DFT results

adlayer of Cp on Cu(111), supercell area of 0.9 nm² | r²SCAN+rVV10//rev-vdW-DF2 (remark: not checked against measurements) | mean reaction energy per adsorbate for forming the adlayer from CH4(g) and H2(g), at 1.1 nm⁻² 5.57 eV | mean reaction energy per adsorbate for forming the adlayer from CH4(g) and H2(g), at 2.2 nm⁻² 5.72 eV | mean reaction energy per adsorbate for forming the adlayer from CH4(g) and H2(g), at 3.3 nm⁻² 5.87 eV | mean reaction energy per adsorbate for forming the adlayer from CH4(g) and H2(g), at 4.4 nm⁻² 6.38 eV
γ′-Cu3Al, top surface (111), transport along [10-1], monocrystalline, completely diffuse boundary scattering, cell chosen with a < b | r²SCAN + a Boltzmann size-effect model (remark: not checked against measurements; its bulk resistivity comes from a calculation that missed its lab check) | electrical resistivity as a 5 nm thin film at 295 K 10.7 micro-ohm cm | electrical resistivity as a 10 nm thin film at 295 K 7.73 micro-ohm cm | electrical resistivity as a 20 nm thin film at 295 K 6.09 micro-ohm cm
N–O bond cleavage in adsorbed NO on Mo(111), leaving N* and O* | RPBE//rev-vdW-DF2 | forward barrier Ea,fwd, referenced to the adsorbed reactant 0.09 eV
otherwise H-covered Ge(110), band of the Ge-H stretch of GeH bonded to three Ge (one mode per cell) at the reacting site before the step AsH3(g) → AsH2* + H* (at two bonded surface atoms (bare Ge and bare Ge)), 1.4 nm² cell | GGA-PBEsol (remark: not checked against measurements) | out-of-plane IR intensity per cell 15 km/mol